Pb₂HgO₂Cl₂ (C2/m, #12), +2.4% biaxial strain in the (010) plane by DSH → calculated E_g 4.0 eV
Cs₂NiIClBr₂ (Pm, #6), on the lattice of Cs2PtIClBr2 by PBEsol → polycrystalline shear modulus in the Voigt-Reuss-Hill approximation 5.57 GPa, modulus of elasticity (Hill average) 13.78 GPa, Poisson's ratio (Voigt–Reuss–Hill average) 0.237, speed of sound (longitudinal, polycrystalline) 2.069 km s⁻¹, transverse sound velocity v_t of the polycrystalline aggregate 1.215 km s⁻¹